Simulation summary

clean C54-TiSi$_2$(001) slab, surface Ti atom (bonded to 8 Si, and to 5 C of the adsorbate; 0.5 Å above the adsorbate-free surface's top heavy atom) beside intact adsorbed CoCp2, coverage 0.64 per nm²
functional: r2SCAN on r2SCAN+rVV10 geometries
remark: the thin slab distorts; the surface is metastable, as it has a lower form; partly dissociated, with a bond stretched by over 18%
Bader effective charge of titanium in the ground state: 1.42 e
Bader charge of Ti with the core hole (hole charge included): 1.03 e